Computed values

monoclinic ordered NiSi0.75Ge0.25 (Pm, No. 6) (+1% strain applied along the [100] axis) was studied in DFT (PBEsol), where its total energy per atom referenced to zero strain equals 0.651 meV/atom and its uniaxial stress (+ tensile, − compressive) equals 1.839 GPa.

Within DFT-LDA, Hf3Ti2Ga3 (P63/mcm) (+2.4% biaxial strain in the (0001) plane) is found to have a total energy per atom referenced to zero strain of 14.67 meV/atom and a mean biaxial stress (tension positive) of 5.849 GPa.

A 2D sheet of CdSn3O4 (in-plane uniaxial ε = +2%, ⊥ shortest lattice translation) was studied in MACE-MPA-0 (machine-learned potential), where its total energy per atom referenced to zero strain equals 2.590 meV/atom and its uniaxial stress (tension positive) equals 1.041 N/m.

Within revPBE, tetragonal ordered PbZr0.5Ti0.5O3 (P4mm, No. 99) (under biaxial strain of -2% in the (001) plane) (remark: doubtful: it includes the strain energy of another functional's geometry) is found to have a total energy per atom referenced to zero strain of 0.473 meV/atom.

Within WC, tetragonal ordered Sn0.2Si0.3Ge0.5 (I-4m2, No. 119) (under biaxial strain of +3% in the (100) plane, other dimensions fixed) is found to have a total energy per atom referenced to zero strain of 19.82 meV/atom and a mean biaxial stress (tension positive) of 3.967 GPa.

Within PET-MAD-S 1.6 (machine-learned potential), a sheet of SnGeSb4Te8 (+2% uniaxial strain along a shortest lattice vector, other dimensions held) is found to have a total energy per atom referenced to zero strain of 1.909 meV/atom and a uniaxial stress (tension positive) of 1.321 N/m.

trigonal Ga2AlP3 (P3m1, No. 156) (under biaxial strain of +0.5% in the (11-20) plane) was studied in MACE-MPA-0 (machine-learned potential), where its total energy per atom referenced to zero strain equals 0.532 meV/atom and its mean biaxial stress (tension positive) equals 0.815 GPa.

trigonal ordered GaTe0.25Se0.75 (P3m1, No. 156) (+2.4% strain applied along the [11-20] axis) was studied in r2SCAN+rVV10, where its total energy per atom referenced to zero strain equals 3.741 meV/atom and its uniaxial stress (+ tensile, − compressive) equals 1.957 GPa.

Within MACE-MPA-0 (machine-learned potential), monoclinic ordered Ta0.5Nb0.5Si2 (P2, No. 3) ([001]–[100] shear strain: +3.38%) is found to have a total energy per atom referenced to zero strain of 7.189 meV/atom and a tangential stress of 4.624 GPa.

glaserite-type K1.5Na0.5SeO4 (P-3m1, No. 164) (+3% strain applied along the [1-100] axis) was studied in MACE-MPA-0 (machine-learned potential), where its total energy per atom referenced to zero strain equals 1.846 meV/atom and its uniaxial stress (+ tensile, − compressive) equals 1.131 GPa.

monoclinic GeSi2N4 (Cc, No. 9) (-3% strain applied along the [001] axis) was studied in GFN1-xTB (tight binding), where its total energy per atom referenced to zero strain equals 9.114 meV/atom and its uniaxial stress (+ tensile, − compressive) equals -8.968 GPa.

tetragonal ordered Hf0.5Zr0.5SiO4 (I-4m2, No. 119) (under biaxial strain of -2% in the (110) plane) was studied in DFT (PBEsol) (remark: doubtful), where its total energy per atom referenced to zero strain equals 9.458 meV/atom.